Calculated properties

Calculations on Co substituting for Mg in bridgmanite (MgSiO3) (Pnma) (1 in 8) with PBEsol+U yield a net spin magnetic moment per cell of 3 μB and a largest single-site spin moment (m$_{max}$) of 2.710 μB.

Calculations on Ni$_5$AlSeS (No. 63) with DFT (LDA) (remark: doubtful: it includes the strain energy of another functional's geometry) yield a mixing energy relative to Ni$_5$AlSe$_2$ and Ni$_5$AlS$_2$ in the I4/mmm structure of -1.641 meV atom⁻¹.

Calculations on a (001)-cut slab of YRuSn$_2$ (approximately 11 Å thick, indexed in the unit cell of the ordered structure) with DFT-r2SCAN yield a D(E) averaged from about 0.2 eV below to about 0.2 eV above E$_F$ of 0.510 states/eV per atom.

With DFT-HSE06, we obtain for a neutral O vacancy in Ba2ZnO2Cl2 (C2/m) (28-atom cell) a calculated largest energy gap near the Fermi level of 3.199 eV and a calculated HOMO-LUMO energy gap ΔE$_{HL}$ of 3.199 eV.

With WC, we obtain for Pd4Cu5 (I4/mmm) a D(E) averaged from about 0.2 eV below to about 0.2 eV above E$_F$ of 0.522 states/eV per atom.

Calculations on Mg$_5$Pt$_6$In (No. 71) with SevenNet-l3i5 (machine-learned potential) (remark: without LO-TO splitting) yield a top zone-centre optical mode of 296 cm⁻¹.

Calculations on ZrVNb$_6$ (No. 38) with r2SCAN+SOC yield a D(E) averaged from about 0.4 eV below to about 0.4 eV above E$_F$ of 1.441 states/eV per atom.

Calculations on Nb2WMoS8 (Pm) with rev-vdW-DF2 yield a D(E) averaged from about 0.4 eV below to about 0.4 eV above E$_F$ of 0.503 states/eV per atom.

With vdW-DF2, we obtain for Se substituting for I in NaICl2 (P63/mmc) (1 in 8) a substitutional energy of 1.2 eV.

Calculations on Ba$_3$TaN$_3$ (No. 63) with SG4 (remark: doubtful: it includes the strain energy of another functional's geometry) yield an E$_{form}$ of -0.8 eV atom⁻¹.

Calculations on Cs$_2$Ga$_2$AsPO (No. 8) with DFT-r2SCAN yield an E$_{form}$ of -1.0 eV atom⁻¹.

Calculations on Na substituting for Pt (site 1 of 3) in PtS (P42/m) (1 in 16) with PET-OMat-S (machine-learned potential) yield a substitutional energy of 0.1 eV.